DFT results

Task: estimate the r2SCAN result for trigonal HfWC (P3m1, no. 156).
Answer: K<sub>0</sub> 249 GPa

Q: What does PBEsol give for wurtzite InN ((0001)-plane biaxial strain: +4.5%)?
A: The K<sub>0</sub> is 102 GPa.
Measurements on unstrained InN (wurtzite, P63mc) find a bulk modulus of 126 GPa.

Q: What does PBEsol give for trigonal Ga<sub>2</sub>AlAs<sub>3</sub> (P3m1, no. 156)?
A: The K<sub>0</sub> is 71 GPa.

Q: What does PBEsol give for cubic Be<sub>5</sub>Pd (F-43m, no. 216)?
A: The K<sub>0</sub> is 154 GPa.